L-SbOF (Pnma) | r2SCAN+D4 | net moment 0.0 μB/atom
potassium iron chloride K3Fe3Cl13 (P2) | r2SCAN+rVV10 (remark: the magnetic order is undecided) | net moment 0.2 μB/atom
ordered In0.5Al0.5S (C2/m) | DFT-r2SCAN | net moment 0.0 μB/atom
cesium chromium oxide CsCr3O8 (P-3) | DFT-r2SCAN (remark: the magnetic order is undecided) | net moment 0.2 μB/atom
Pt2Pb intermetallic (Fd-3m) | DFT-r2SCAN | net moment 0.0 μB/atom
Gd2BaO2F4 (P-3m1) | DFT-PBE | net moment 0.0 μB/atom
Mn6FeIr2Ga intermetallic (I41md) | DFT-r2SCAN | net moment 0.2 μB/atom
barium iron sulfide BaFe4S7 (P1) | DFT-r2SCAN | net moment 0.0 μB/atom
sodium manganese vanadium oxide NaMnVO4 (Cc) | PBE+U | net moment 0.0 μB/atom
H3SCl (R3m) | r2SCAN+D4 | net moment 0.0 μB/atom
barium iron oxide Ba2Fe2O5 (Cm) | DFT-r2SCAN | net moment 0.0 μB/atom
rubidium neptunium fluoride Rb2NpF8 (I4/mmm) | DFT-r2SCAN (remark: the magnetic order is undecided) | net moment 0.1 μB/atom
radium silver rhenium oxide Ra2AgReO6 (Fm-3m) | DFT-r2SCAN | net moment 0.0 μB/atom
KVS2O8 (R-3) | r2SCAN+U (remark: the magnetic order is undecided) | net moment 0.2 μB/atom
titanium indium tin nitride Ti4InSnN2 (P-6m2) | DFT-r2SCAN | net moment 0.0 μB/atom
silver iron chloride Ag2FeCl4 (I-42m) | r2SCAN+U+rVV10 | net moment 0.0 μB/atom
zinc manganese titanium oxide ZnMnTi2O6 (R3) | DFT-r2SCAN | net moment 0.0 μB/atom
SmPd2Sb2 (P4/nmm) | DFT-r2SCAN (remark: 4f moments left out) | net moment 0.0 μB/atom
magnesium manganese nitride MgMnN2 (R-3m) | DFT-r2SCAN | net moment 0.0 μB/atom
Sc2IrCd intermetallic (Fm-3m) | DFT-r2SCAN | net moment 0.0 μB/atom
AsPTe3 (P1) | HSE06+D3 | net moment 0.0 μB/atom
ordered Cs0.4Li0.6I (C2/m) | DFT-r2SCAN | net moment 0.0 μB/atom
Gd4CH2Se3 (P63/mmc) | DFT-PBE | net moment 0.0 μB/atom
calcium palladium fluoride CaPdF6 (R-3) | r2SCAN+U | net moment 0.0 μB/atom